DFT results

Gd6FeBi2(11-20) surface (space group #189), outermost layer Gd, subsurface 2 Gd and, on the other side, outermost layer 2 Gd, subsurface FeBi2 by r2SCAN+rVV10 -> mean surface excess energy per unit area 1.04 J/m2, mean tensile surface stress τ (in-plane average) 0.9 N/m
alpha-Y2TiO5, point defect F(O), 4c site at fractional coordinates (0.49, 0.25, 0.11), growth optimized for forming this defect by r2SCAN with HSE06 band edges (remark: further charges may be stable) -> defect formation energy at the valence band maximum (q = +1) -3.72 eV, defect formation energy at the valence band maximum (q = 0) 0.59 eV
Mg6ZrO8 (space group #225), point defect Zr(Mg) by r2SCAN with HSE06 band edges (remark: The perfect crystal gains by a distortion that a defect or a carrier set off in another calculation, so it is probably unstable at 0 K, and these numbers are for the undistorted form) -> (2+/+) thermodynamic transition level above the valence band edge 4.51 eV, (2+/+) thermodynamic transition level below the conduction band edge 1.71 eV, (+/0) thermodynamic transition level above the valence band edge 4.92 eV, (+/0) thermodynamic transition level below the conduction band edge 1.30 eV, (0/-) thermodynamic transition level above the valence band edge 5.41 eV, (0/-) thermodynamic transition level below the conduction band edge 0.80 eV
SiC, Co migration by the interstitial mechanism, 4H, charge +1, unpaired electrons: 2 by CCSD(T) embedded in RPA+ (remark: this method missed its lab check) -> Em in the (0 0 1) plane 2.15 eV
Sr3SeF3 (space group #148), point defect V(Se)^×, under selenium-rich conditions by r²SCAN -> unrelaxed defect formation energy 5.06 eV, change in net magnetisation 0.0 μ_B
bixbyite In2O3 (space group #206), point defect As(In), 8a position (0, 0, 0), optimal growth conditions for forming this defect by r2SCAN with HSE06 band edges (remark: further charges may be stable) -> defect formation energy at the valence band maximum (q = +2) -3.92 eV
HfZrO4 (space group #7), (La(Zr) + Sr(Hf)) complex, ordered mixed crystal by HSE06 (remark: the host may rearrange around La_Zr–Sr_Hf(+1); the host may rearrange around Sr_Hf(+1)) -> pair binding energy (positive means attraction) for (La(Zr)–Sr(Hf))^• from La(Zr)^× + Sr(Hf)^• 0.30 eV
Cu2TiSe3 (space group #12), hole trapped by its own lattice distortion by r²SCAN (remark: no self-trapped carrier was found) -> E_trap 0.00 eV